We ran vdW-DF-C09 on the orthorhombic Co$_3$Al$_2$B$_2$(100) surface (No. 65) (thickness t = 5.8 Å) (remark: doubtful: the cells may differ in a second way, such as a distortion that only some of them made, so their differences needn't come from the stated change) and found that its density of states within about 0.2 eV of the Fermi level is 0.776 states/eV per atom and its spin polarisation near the Fermi level is -22.16 %. We ran HSE06 on a neutral vacant Ga site in tetragonal ordered MgIn$_{0.5}$Ga$_{0.5}$ (No. 123) (calculated in a cell of 32 atoms) and found that its density of states within about 0.4 eV of the Fermi level is 0.356 states/eV per atom. When the orthorhombic BaPdZn$_2$(001) surface (No. 63) (thickness t = 11.3 Å) is calculated with r2SCAN, the surface energy is 0.74 J/m². When B1 neptunium monoselenide is calculated with PBEsol, the calculated band gap is 0.00 eV. When the tetragonal Fe$_4$Co$_3$Pd(100) surface (No. 139) (thickness t = 5.8 Å) is calculated with r2SCAN, the work function is 4.80 eV. We ran r2SCAN on the (100) surface of Pb2OF2 (P42/nmc) (8.2 Å film) and found that its surface energy is 0.35 J/m². We ran vdW-DF on substitutional Ni on the Li site in orthorhombic LiCaSb (No. 62) (1 in every 8 substituted) (remark: doubtful: it includes the strain energy of another functional's geometry) and found that its substitution energy is 1.76 eV. We ran r2SCAN on neutral F in an interstitial position in monoclinic ordered ZnSe$_{0.125}$Te$_{0.875}$ (No. 8) (32-atom cell, chemical potentials of the pure elements) and found that its formation energy is -1.84 eV. We ran BEEF-vdW on monoclinic CuAg$_2$TaSSe$_3$ (No. 8) and found that its hole mass (harmonic mean over directions) is 1.052 m_e and its energy of mixing from Ag3TaSSe3 and Cu3TaSSe3 in the R3m structure is -7.827 meV/atom. When the orthorhombic ZrRh$_8$Sb$_2$(001) surface (No. 71) (thickness t = 12.1 Å) is calculated with r²SCAN+SOC, the density of states within about 0.2 eV of the Fermi level is 0.994 states/eV per atom. We ran optB88-vdW on the orthorhombic La$_2$Ni$_2$Ga(100) surface (No. 65) (thickness t = 5.9 Å) and found that its work function is 2.88 eV. When the rhombohedral SrNiCu$_2$Ga$_4$(10$\bar{1}$0) surface (No. 166) (thickness t = 5.9 Å) is calculated with HSE06, the calculated band gap is 0.00 eV. We ran r2SCAN on the orthorhombic MnAl$_2$Ge(001) surface (No. 63) (thickness t = 11.8 Å) (remark: doubtful) and found that its work function is 3.41 eV. We ran PBEsol on Si substituting for Mg in Mg2VO4 (Fd-3m) (1 in 8) and found that its lattice constant a is 8.283 Å, its mean distance from the doped site to its 6 nearest neighbours is 1.826 Å and its change in volume per atom is -1.583 %. When tetragonal RuNi$_4$Ga$_5$ (No. 123) is calculated with MACE-MPA-0 (machine-learned potential) (remark: without LO-TO splitting), the highest zone-center phonon frequency is 216 cm⁻¹. We ran PBEsol on the monoclinic In$_2$MnZr$_2$S$_6$(010) surface (No. 12) (thickness t = 10.9 Å) (remark: not the ground state) and found that its electron affinity is 4.67 eV.